{"formula": "indium monophosphide", "case": "diffusion of the Se_P-V_P complex, q=+2", "xc": "RPA+ on HSE06's orbitals", "remark": "The guest and the vacancy have formal charges of one sign, so they may repel, and be kept together only by the definition; The program warned of gap_may_close; this method missed its lab check", "activation energy for 3D migration [eV]": 2.37}
{"formula": "tetragonal tin(II) oxide", "case": "Zr hopping between interstitial positions, q=+2", "xc": "r²SCAN", "remark": "In r2SCAN a form with the displaced host atom further from the guest, or the host further rearranged, lies up to 0.6 eV below the lowest compact form; The lowest form's or the saddle's largest moves, in the smaller cell and then in HSE06, add up to over 0.8 Å, so HSE06's value is less sure", "ΔEm for migration in the (0 0 1) plane [eV]": 1.93}
{"formula": "WS2", "case": "N migration by the interstitial mechanism, bulk 2H, charge -1", "xc": "r²SCAN", "remark": "this method missed its lab check", "ΔEm for migration in the (0 0 1) plane [eV]": 2.62}
{"formula": "hcp Ag", "sg": "P63/mmc", "case": "Ag migration by the interstitial mechanism, path: the easiest", "xc": "r2SCAN on a learned potential's paths", "E_mig [eV]": 0.05}
{"formula": "zircon-type hafnium(IV) silicate", "case": "K hopping between interstitial positions, q=+1", "xc": "HSE", "remark": "this method missed its lab check", "migration energy along the [0 0 1] direction [eV]": 0.03}
{"formula": "AlCTi2 MAX phase", "case": "Al vacancy hopping, path: the easiest", "xc": "r2SCAN on a learned potential's paths", "E_mig [eV]": 0.91}
{"formula": "Si", "case": "Se migration by the vacancy mechanism, diamond-cubic, on Si's site, paired with a vacancy of Si, charge 0, unpaired electrons: 2", "xc": "HSE", "remark": "If the spin changes on the way, to 0 unpaired electrons, the barrier in r2SCAN could be as low as 2.00 eV; If the spin changes on the way, to 0 unpaired electrons, the barrier in HSE06 could be as low as 2.01 eV; this method missed its lab check", "activation energy for 3D migration [eV]": 2.23}
{"formula": "cuprite red copper oxide", "case": "N hopping between interstitial positions, q=+1, unpaired electrons: 2", "xc": "RPA+ on r2SCAN's orbitals", "remark": "r2SCAN's gap at that k-point is only 0.22 eV in one structure, and the RPA is unsure at small gaps; The program warned of lost_moment; this method missed its lab check", "activation energy for 3D migration [eV]": 0.91}
{"formula": "zinc telluride", "case": "H hopping between interstitial positions, q=+1", "xc": "r²SCAN", "migration barrier for 3D diffusion [eV]": 0.46}
{"formula": "polar orthorhombic hafnium(IV) oxide", "case": "S hopping between interstitial positions, q=-2", "xc": "r²SCAN", "migration energy along [0 0 1] [eV]": 1.16, "upper-bound estimate of the (0 1 0) in-plane migration energy barrier [eV]": 1.42, "Em (3D, upper bound) [eV]": 2.47}
{"formula": "titanite-type CaGe2O5", "sg": "#15", "case": "Ca vacancy hopping, ion charge: 2, path: the easiest", "xc": "r2SCAN on a learned potential's paths", "E_mig [eV]": 3.26}
{"formula": "TiO2", "sg": "P42/mnm", "case": "Hf migration by the vacancy mechanism, rutile, on Ti's site, paired with a vacancy of Ti, charge -4", "xc": "HSE", "migration energy along [0 0 1] [eV]": 2.39, "highest TS energy among impurity hops [eV]": 2.39}
{"formula": "rock salt lithium bromide", "case": "Li vacancy hopping, q=-1", "xc": "HSE", "energy barrier of the shortest elementary jump (3.87 Å) [eV]": 0.31}
{"formula": "corundum aluminum(III) oxide", "case": "diffusion of the Sc_Al-V_Al complex, q=-3", "xc": "RPA+ on HSE06's orbitals", "remark": "this method missed its lab check", "activation energy for 3D migration [eV]": 2.63}
{"formula": "ordered crystalline indium gallium zinc oxide", "case": "Si hopping between interstitial positions, q=+4", "xc": "HSE", "remark": "In r2SCAN a form with the displaced host atom further from the guest, or the host further rearranged, lies up to 0.4 eV below the lowest compact form", "migration energy along [0 1 0] [eV]": 1.93}
{"formula": "ordered zinc blende Si0.5Ge0.5", "case": "C hopping between interstitial positions, q=0", "xc": "r²SCAN", "activation energy for 3D migration [eV]": 0.87}